Simulation summary

compound & symmetry & system & functional & calculated bandgap energy [eV] \\
\hline
HgZn2S3 & C2 & - & hybrid DFT (HSE06) & 2.2 \\
chalcopyrite zinc silicon nitride & - & pressure: 2.5 GPa & evGW0@PBEsol & 4.8 \\
LaRhPdAu & Pmmm & - & TPSS & 0.0 \\
Ag2 Cu3 Ir1 & P2/m, no. 10 & - & SCAN+rVV10 & 0.0 \\
ordered Cd$_{0.2}$Hg$_{0.8}$Se & I$\bar{4}$, no. 82 & - & HISS+SOC & 0.4 \\
Br1 Ga2 I1 S2 & Pmm2, no. 25 & - & r²SCAN0 & 2.6 \\
As4 Ca1 Mg5 & P$\bar{3}$m1, no. 164 & ε$_{biax}$ = -1.5% in the (10$\bar{1}$0) plane & r²SCAN+rVV10 & 1.3 \\
Rb2BaPtO4 & I-4m2 & on the lattice of K2BaPtO4 & OFR2 & 0.0 \\
full-Heusler MnRh$_2$Sn & - & - & HSE12 & 0.0 \\
Cl2 I1 Na1 & C2/c, no. 15 & ε$_{biax}$ = -1% in the (001) plane & MS-B86bl & 2.2 \\
Al1 Cu1 Ir1 Nb1 & F$\bar{4}$3m, no. 216 & - & HISS & 0.7 \\
CaHfO$_3$ (calcium hafnate) & Imma, no. 74 & - & GLLB-SC & 7.3 \\
Nb2 Se1 & P4/nmm, no. 129 & - & HSE06+D3(BJ) & 0.0 \\
Cd3 Hg1 Te6 Zn2 & P3m1, no. 156 & - & HISS+SOC & 1.1 \\
Hg1 Pb3 S6 Sn2 & C2/m, no. 12 & - & hybrid DFT (HSE06) & 0.8 \\
ScAl2N3 & I-4m2 & -0.75% uniaxial strain along [100] & GAM & 2.6 \\